Simulation summary

formula & symmetry & case & functional & remark & result \\
\hline
Cu3AsTe4 & Pmn21 & +1.5% biaxial strain in the (001) plane, other dimensions held & DFT-HSE06 & - & calculated band-gap energy 0.00 eV \\
CoPt2Ni6 & C2/m & - & EAM (force field) & - & wavenumber of the lowest-lying optical phonon at the Brillouin zone centre (negative if imaginary) 98.23 cm⁻¹ \\
hexagonal GST-225 & - & applied [1$\bar{1}$00]–[0001] shear of +3% & DFT (LDA) & doubtful: the k-mesh, or the interpolation on it, may be too coarse & density of states within about 0.2 eV of the Fermi energy 0.120 states/eV per atom \\
AlCr$_5$ & C2/m, no. 12 & - & DFT-r2SCAN & - & volume per atom 11.8 Å³ per atom \\